1. reaction IrF3Cl(g) → IrF2Cl(g) + F(g): B2GP-PLYP-D3(BJ)//ωB97X-D3(BJ) (remark: not checked against measurements) bond dissociation energy (BDE) at 0 K 3.42 eV
2. gas-phase dissociation SiMe3Et → SiMe3 + C2H5: r²SCAN-D4//ωB97X-D3(BJ) (remark: not checked against measurements) bond dissociation energy (BDE) at 0 K 3.40 eV
3. removal of OH from gaseous HfF(OH)3 to leave HfF(OH)2: B2GP-PLYP-D3(BJ)//ωB97X-D3(BJ) (remark: not checked against measurements) bond dissociation energy (BDE) at 0 K 5.71 eV
4. gas-phase dissociation SiCl2(NMe2) → SiCl(NMe2) + Cl: B2GP-PLYP-D3(BJ)//ωB97X-D3(BJ) (remark: not checked against measurements) bond dissociation energy (BDE) at 0 K 2.67 eV
5. reaction CHF2(g) → CF2(g) + H(g): r²SCAN-D4//ωB97X-D3(BJ) (remark: not checked against measurements) bond dissociation energy (BDE) at 0 K 2.96 eV
6. gas-phase monomerization of [LiI]2: CCSD(T)//ωB97X-D3(BJ) (remark: not checked against measurements) bond dissociation energy (BDE) at 0 K 1.90 eV
7. reaction TiOBr(g) → TiO(g) + Br(g): PBE0-D3(BJ)//ωB97X-D3(BJ) (remark: not checked against measurements) bond dissociation energy (BDE) at 0 K 3.93 eV
8. gas-phase dissociation InH2(SMe) → InH(SMe) + H: r²SCAN-D4//ωB97X-D3(BJ) (remark: not checked against measurements) bond dissociation energy (BDE) at 0 K 2.86 eV
9. the gas-phase dissociation ZrOF2 → ZrF2 + O: r²SCAN-D4//ωB97X-D3(BJ) (remark: not checked against measurements; a ground state's spin is unsure) bond dissociation energy (BDE) at 0 K 7.47 eV
10. gas-phase dissociation HfF4(SMe2) → HfF3(SMe2) + F: B2GP-PLYP-D3(BJ)//ωB97X-D3(BJ) (remark: not checked against measurements) bond dissociation energy (BDE) at 0 K 7.03 eV
11. reaction MgCl(SH)(g) → Mg(SH)(g) + Cl(g): ωB97M-V//ωB97X-D3(BJ) (remark: not checked against measurements) bond dissociation energy (BDE) at 0 K 4.83 eV
12. gas-phase dissociation SbH2(SMe) → SbH(SMe) + H: CCSD(T)//ωB97X-D3(BJ) (remark: not checked against measurements) bond dissociation energy (BDE) at 0 K 2.65 eV
13. gas-phase dissociation Ir(C5Me5)(cod) → Ir(cod) + C5Me5, cod: 1,5-cyclooctadiene: PBE0-D3(BJ)//ωB97X-D3(BJ) (remark: not checked against measurements) bond dissociation energy (BDE) at 0 K 4.98 eV
14. the gas-phase dissociation GaMe(NH2) → Ga(NH2) + CH3: r²SCAN-D4//ωB97X-D3(BJ) (remark: not checked against measurements) bond dissociation energy (BDE) at 0 K 1.11 eV
15. gas-phase dissociation SiMe2(NEt2) → SiMe2 + NEt2: CCSD(T)//ωB97X-D3(BJ) (remark: not checked against measurements) bond dissociation energy (BDE) at 0 K 2.89 eV
16. gas-phase dissociation MoCl2(NCMe) → MoCl2 + MeCN, NCMe: acetonitrile: ωB97M-V//ωB97X-D3(BJ) (remark: not checked against measurements) bond dissociation energy (BDE) at 0 K 1.58 eV